First-principles data

Task: estimate the LDA on r2SCAN+rVV10 geometries result for a (100)-cut slab of B1-AlN (Fm-3m) with 8 cationic layers and vacuum on both sides (2×2 supercell, 3 H$_2$O adsorbed on each surface per 32 Å² cell) (remark: the same calculation in r2SCAN+rVV10 missed its lab check; it may have no barrier to the lower form; only metastable).
Answer: E$_{surf}$ (mean of both faces, relative to the crystal and free H2O at 0 K) -1.5 J m⁻² and adsorption energy per H$_2$O relative to the bare film (negative if favorable) -2.144 eV

Q: What does r2SCAN on HSE06 geometries give for hafnium at the lanthanum position complexed with a vacant lanthanum site in A-lanthanum oxide (charge +1, spin 1/2, about C1 symmetry, nucleus: La with 8 O at 2.29 to 2.95 Å, 2.79 Å from the atom with the most spin) (remark: a lower, rearranged state exists)?
A: The net spin within the atom's Voronoi cell is -0.001 electrons.

Task: estimate the r2SCAN-D4//ωB97X-D3(BJ) result for the gas-phase ligand exchange TaH3Cp2 + Al(CH3)3 → TaH3(CH3)Cp + Al(CH3)2Cp (remark: not checked against measurements; the saddle lies below the separated products).
Answer: ΔH‡(298 K) relative to separated reactants on the singlet surface 142.6 kJ mol⁻¹

Q: What does r2SCAN+rVV10 give for a vacuum-separated Hf$_{0.5}$Zr$_{0.5}$O$_2$ (001) slab containing 6 cation planes and constructed from the non-centrosymmetric orthorhombic structure (space group Pca2_1) (polar axis c, Hf and Zr in alternate planes, 1×2 cell, with 2 × (OH⁻ added on the positive face and H⁺ added on the negative face), doped with 1 Y for Hf and 1 interstitial H per 53 Å² cell, dopants in the outermost cation layer at the polarization's positive face) (remark: not checked against measurements; includes a lasting rearrangement of the host)?
A: The doping energy with bixbyite Y$_2$O$_3$ and H$_2$O as reservoirs and monoclinic HfO$_2$ as product phase is -1.312 eV per Y.

Task: estimate the r2SCAN result for an In atom (bonded to 6 O; to 5 O without the defect; 3.60 Å from the defect) at an O vacancy holding one H (charge +1; as H on metal; the missing O was bonded to 1 In and 2 Ga; nearest metals Ga at 1.9 Å, In at 2.1 Å, Ga at 2.4 Å, Zn at 2.8 Å and In at 3.6 Å) in In-Ga-Zn oxide (amorphous, 1:2:1 metal atomic ratio) (remark: not checked against measurements; a learned potential made the glass; without the cell's charged background, about 0.2 eV higher per unit of positive charge; with the core hole its sign may differ).
Answer: initial-state In 1s core-level shift (CLS) from the mean In binding energy in the defect-free film 0.05 eV and In 1s BE shift (initial state only, same atom, defective minus pristine) 0.32 eV

Task: estimate the RPBE result for Au at the Σ11 (332)[1$\bar{1}$0] symmetric tilt grain boundary in bcc Mo (one solute per 0.93 nm² of boundary area) (remark: only its sign in r2SCAN was checked against measurements).
Answer: Δ(2γ_int) per solute atom in the Rice-Wang model, solute at its most stable site on either fracture surface (negative = embrittling) -0.95 eV

Q: What does B3LYP-D4/C-PCM give for the fourth transition state in the aqueous cleavage of the Si-O bond of Si(OSiH3)F2-OSiH3 (a cluster model of SiO2) by acid hydrolysis with H3O⁺ (6 further explicit waters, etchant at 1 mol/L, associative path; at this point: Si-O breaks)?
A: The Si(central)–O(leaving) bond length is 2.290 Å and the magnitude of the imaginary wavenumber is 136 cm⁻¹.

Q: What does RPBE//rev-vdW-DF2 give for the formation of CH$_2$* and O* from HCHO* on the Rh(111) slab with EtCp preadsorbed at a surface density of 1.9 nm⁻² (in-plane cell area 1.57 nm²) (remark: any barrier to entering the layer is left out)?
A: The TS energy vs. gas-phase reactant is 0.61 eV.

Task: estimate the HSE06-D3(BJ)//r2SCAN+rVV10 result for the etch step *OH + *OH → *O + H2O(g) (H2O forming from OH and a neighbouring OH; once the site has reacted with 2 HCl) on pristine (010) facet of β-phase Ga$_2$O$_3$ (simulation cell of 1.37 nm²) (remark: the saddle covers only a later part of the step; the surface is metastable, as it has a lower form).
Answer: calculated thin-slab band gap including surface states at the transition state 3.11 eV

Task: estimate the DLPNO-CCSD(T)/CBS//B3LYP-D4 plus ωB97M-V/SMD solvation result for Si–Si bond rupture in aqueous medium with HF as the etching species (silicon represented by the cluster Si(SiH$_3$)(OH)$_2$–SiH$_3$) (1 extra explicit H2O, 1 M etchant, associative mechanism) (remark: this method missed its lab check).
Answer: Gibbs energy of activation at 25 °C taken as the largest increase from the reactants or any preceding minimum 101.5 kJ mol⁻¹ and log10(k$_{Eyring}$/s⁻¹) per bond at 25 °C with 1 mol/L etchant -5.0

Q: What does r2SCAN+rVV10 give for the reaction Zn(C2H5)2(g) → ZnC2H5* + C2H5* (dissociative adsorption; ZnC2H5 goes to the In rest atom and C2H5 to the In adatom) at an adatom and the nearest rest atom (bare In and bare In) on 2×2 In adatom structure of clean InN(0001) (A = 1.30 nm² per surface cell)?
A: The change in zero-point energy from the separated reactants to the product is 0.00 eV.

Task: estimate the r2SCAN result for a Ge-centred dangling bond with Si₂Ge back-bonds near the SiO$_2$/Si$_{0.75}$Ge$_{0.25}$(001) interface with Si$_{0.75}$Ge$_{0.25}$ at its own relaxed lattice constant (0.9 Å into the Si0.75Ge0.25 from interface 1, total charge 0, reaction: Ge• + HCl → Ge-Cl + H) (remark: one path at one site in one model; the released atom ends up bonded, not free; an end point may not be fully relaxed; the path dips below its end; the products have a lower arrangement; not checked against measurements).
Answer: final-state energy relative to the isolated neutral dangling bond and gas-phase HCl 0.57 eV

Task: estimate the RPBE on rescaled r2SCAN geometries result for the Mn-C pair (Mn on Al's site and C off-centre on a vacant Ni site) in NiAl (Pm-3m) (CsCl type structure, 108-site supercell, 3.78 Å apart, on lattice sites 4.75 Å apart, sharing 1 host neighbour, C beside 1 Ni and 4 Al) (remark: not checked against measurements; the lone C has another site of nearly the same energy; may include binding to the vacancy beside C).
Answer: binding energy (positive for attraction) -0.001 eV

Q: What does transition-state theory with Eckart tunneling on ωB97M-V//ωB97X-D3(BJ) give for NbI$_5$ + HN(CH$_3$)$_2$ → Nb(N(CH$_3$)$_2$)I4 + HI (protonolysis, gas phase) (remark: this method missed its lab check on rates; one step's saddle wasn't found in DFT)?
A: The log10 of the fraction of collisions leading to reaction at 100 °C (high-pressure limit) is -7.1, the log10 of the fraction of collisions leading to reaction at 200 °C (high-pressure limit) is -6.7, the log10 of the fraction of collisions leading to reaction at 300 °C (high-pressure limit) is -6.5 and the log10 of the fraction of collisions leading to reaction at 400 °C (high-pressure limit) is -6.2.

Task: estimate the HSE06 result for tin at the gallium position complexed with a vacant gallium site in GaN (gallium nitride) (charge +1, spin 3/2, about Cs symmetry, nucleus: Ga with 4 N at 1.93 to 1.95 Å, 3.91 Å from the atom with the most spin) (remark: the ground state is unsure).
Answer: ⁶⁹Ga nuclear quadrupole coupling eQV_zz/h 13.2 MHz, EFG asymmetry parameter η 0.07, net spin within the atom's Voronoi cell -0.003 electrons, site-projected net spin of s character (PAW sphere) -0.005 electrons, atomic p spin population ρ$_p$ (PAW sphere) -0.010 electrons and d-orbital spin population in the atom's PAW sphere 0.010 electrons

Task: estimate the harmonic transition-state theory on rev-vdW-DF2 result for CH$_3$OH(a) → CH$_3$(a) + OH(a) on Ir(111) precovered with 7.8 × 10¹⁴ CO/cm² (in-plane cell area 1.03 nm²) (remark: this method missed its lab check on clean surfaces' barriers; the layer rearranges into a higher form than its reference, and a lower one may exist; a lower path, on which other bonds change too, may exist).
Answer: log10 k$_{fwd}$ (s⁻¹) at 200 °C -9.5, log10 k$_{fwd}$ (s⁻¹) at 300 °C -5.6, log10 k$_{fwd}$ (s⁻¹) at 400 °C -2.8, log10(k$_{rev}$/s⁻¹) at 300 °C, per site at unit coverages -3.3 and log₁₀ of the reaction probability per gas-surface collision at 300 °C, without blocking by the layer -19.4